YCrTeO6 (space group #163); r2SCAN; bulk modulus: 162 GPa
(213)-oriented ScHfRh2 surface (space group #139); r2SCAN; work function: 3.7 eV
(310)-oriented Li5Mg2Ag5 surface (space group #12); r2SCAN; surface energy: 0.8 J/m2
La2GeS (space group I41/amd), temperature: 300; Boltzmann equation in PET-MAD, on a structure that the potential relaxed and DFT didn't (remark: without scattering by electrons; metallic, and in good metals electrons carry most of the heat; the lattice part leaves out scattering by electrons, so may be too high); lattice thermal conductivity along b at 300 K by the Boltzmann equation in a learned potential: 4.75 W/(m K); lattice thermal conductivity along c at 300 K by the Boltzmann equation in a learned potential: 3.99 W/(m K)
YAgPb (space group P-62m); r2SCAN; density: 9.08 g/cm³; energy above competing phases: 19 meV/atom; cohesive energy: 3.77 eV/atom; states at Fermi level: 0.13 per eV per atom
ZrFe3Ge2 (space group #194); r2SCAN; largest atomic moment: 2.82 μB; magnetisation: 0.00 T; size of the spin polarisation at Fermi level: 0.00 %; lead of parallel spins over the best other order: -52 meV per magnetic atom
(010)-oriented Mn2Co3Al surface (space group #65); r2SCAN; surface energy: 2.3 J/m2
Rh4Zn3As (space group #123); r2SCAN; bulk modulus: 199 GPa
Hg3BeTe4 (space group #121), temperature: 300; Boltzmann equation in r2SCAN+rVV10; mean lattice thermal conductivity at 300 K by the Boltzmann equation in r2SCAN: 0.70 W/(m K); lattice thermal conductivity in its worst direction at 300 K by the Boltzmann equation in r2SCAN: 0.61 W/(m K); ratio of the best direction's lattice thermal conductivity to the worst's at 300 K by the Boltzmann equation in r2SCAN: 1.20; mean width of the phonons, as a share of their frequency, in r2SCAN with dispersion forces at 300 K: 6.5 %; share of the lattice thermal conductivity that is tunnelling between modes in r2SCAN with dispersion forces at 300 K: 14.31 %
Fe2C (space group Pnnm), (120) surface; r2SCAN+rVV10; work function: 4.9 eV
marcasite-type FeP2 (space group #58), temperature: 300; r2SCAN; lattice thermal conductivity along c at 300 K by the Boltzmann equation in r2SCAN: 88.91 W/(m K)
ilmenite-type CuVO3 (space group #148); r2SCAN+rVV10; volume: 10 Å³/atom
La4Os6O19 (space group #197); r2SCAN; largest atomic moment: 0.63 μB; magnetisation: 0.06 T; size of the spin polarisation at Fermi level: 94 %; lead of parallel spins over the best other order: -29 meV per magnetic atom
Ba2P2Se6 (space group #14); r2SCAN+rVV10; shear modulus: 13 GPa; Young's modulus: 34 GPa
CaAl2As2O7 (space group #155); HSE06; computed band gap: 5.6 eV
(110)-oriented chalcopyrite LiGaTe2 surface; r2SCAN; ionization energy: 5.8 eV
ErMn2Si2 (space group #139); r2SCAN (remark: 4f moments left out); net moment: 0.0 μB/atom
Hf4GaGe (space group P4/mcc); r2SCAN; bulk modulus: 134 GPa
ZrTaC2 (space group #166); linear response in PBEsol; electron-phonon coupling λ: 0.51
Mg2VF6 (space group #136); r2SCAN+U; volume: 11 Å³/atom
orthorhombic YPdAl; linear response in r2SCAN; electron-phonon coupling λ: 0.37
Li4CuGa3 (space group P-4m2); linear response in r2SCAN; electron-phonon coupling λ: 0.34
Cu11V6O26 (space group #2); derived from Berry phases for the Born charges (r2SCAN+U); largest principal Born charge of V: 4.85 e
MgZrO3 (space group #161); HSE06; lattice thermal conductivity along a at 300 K by the Boltzmann equation in HSE06: 9.89 W/(m K); lattice thermal conductivity along b at 300 K by the Boltzmann equation in HSE06: 9.89 W/(m K); lattice thermal conductivity along c at 300 K by the Boltzmann equation in HSE06: 11.11 W/(m K); free path beyond which half of the heat is carried at 300 K by the Boltzmann equation in HSE06: 46.7 nm; mean lattice thermal conductivity with one isotope of each element at 300 K by the Boltzmann equation in HSE06: 10.44 W/(m K); share of the heat-carrying phonons' scattering that is by four-phonon collisions at 300 K by the Boltzmann equation in HSE06: 3.7 %
MgTi3N4 (space group #65); r2SCAN; spin polarisation of the current, negative for the minority spin: 0.00 %; lowest plasma frequency of any direction: 4.98 eV; highest plasma frequency of any direction: 5.12 eV; resistivity times mean free path: 11.1 10⁻¹⁶ Ω m²; resistivity times mean free path, along the best axis: 10.9 10⁻¹⁶ Ω m²; resistivity times mean free path, along the worst axis: 11.4 10⁻¹⁶ Ω m²
Sn2Se3 (space group #62); HSE06+D3; volume: 25 Å³/atom
(11-20)-oriented HgTl6 surface (space group #148); r2SCAN; surface energy: 0.3 J/m2
Cd4BeTe5 (space group #82); Boltzmann equation in r2SCAN+rVV10; share of the lattice thermal conductivity that is tunnelling between modes at 300 K by the Boltzmann equation in r2SCAN: 2.53 %; ratio of the best direction's lattice thermal conductivity to the worst's at 300 K by the Boltzmann equation in r2SCAN: 1.16; lattice thermal conductivity in its worst direction at 300 K by the Boltzmann equation in r2SCAN: 3.26 W/(m K); mean width of the phonons, as a share of their frequency, at 300 K by the Boltzmann equation in r2SCAN: 1.45 %; mean lattice thermal conductivity at 300 K by the Boltzmann equation in r2SCAN: 3.62 W/(m K)
MoBe (space group #221); r2SCAN; energy of formation: 0.2 eV/atom
Ru2TcGa (space group #225); r2SCAN; largest atomic moment: 1.50 μB; magnetisation: 0.00 T; size of the spin polarisation at Fermi level: 0.00 %; lead of parallel spins over the best other order: -85 meV per magnetic atom
RbY3Te4 (space group #194); PBEsol; bulk modulus: 43 GPa
Sr3Bi2O (space group Cmcm); r2SCAN+rVV10; least plasma energy over polarisations: 0.11 eV; ratio of the second-greatest to the greatest of the three principal plasma energies: 0.74; share of sunlight that a flat surface absorbs: 50 %; transmittance of daylight through a film 10 nm thick: 77 %; plasmonic quality −ε1/ε2 at 633 nm: 0.00; reflectance at 633 nm: 40 %